Formula; Space group; System; Method; Remark; Surface energy σ [J/m²]
Ba3Ge4; Immm; (010) surface, 10.0 Å film; PET-MAD-S 1.6 (machine-learned potential); -; 0.9
CrPd4Au4; I4/mmm; (100) surface, 8.4 Å film; HSEsol; "not the ground state; doubtful: it includes the strain energy of another functional's geometry"; 1.6
YbCuBi; P6_3mc; (10-10) facet, film 4.0 angstroms in thickness; r²SCAN; -; 0.8
InCu3O2; Cmce; (010) surface, 11.0 Å film; r²SCAN; -; 0.2
Zn2AlNO2; Cmc2_1; (100) facet, film 4.7 angstroms in thickness; GGA-PBEsol; -; 0.9
Zr3Pt3ZnAl2; Amm2; (010) facet, film 18.3 angstroms in thickness; PET-OMat-S (machine-learned potential); -; 1.9
CdAs2; P41212; (100) surface, 8.4 Å film; r²SCAN+D3(BJ)-ATM+SOC; doubtful: it includes the strain energy of another functional's geometry; 0.7
ordered ZnSe0.5Te0.5; I-42d; (110) facet, film 10.4 angstroms in thickness; GGA-PBEsol; -; 0.4